| Compound | Space group | System | Functional | Remark | Result |
|---|---|---|---|---|---|
| alpha-Al2O3 | R-3c, #167 | C_Al–H_i center, charge 0, atom: Al with 6 O at 1.77 to 2.23 Å, 2.7 Å from the defect | r2SCAN ΔSCF | such values missed their lab check, which had only other elements | Al 2p binding energy shift with respect to the pristine bulk 0.00 eV; initial-state Al 2p binding-energy shift with respect to the pristine crystal -0.01 eV; final-state contribution to the Al 2p core-level shift relative to the perfect crystal 0.01 eV |
| wurtzite AlN | P63mc | As on Al's site, charge +2, atom: Al with 4 N at 1.86 to 1.97 Å, 3.2 Å from the defect | HSE06 ΔSCF on r2SCAN geometries | such values missed their lab check, which had only other elements | Al 2p binding energy shift with respect to the pristine bulk 1.17 eV |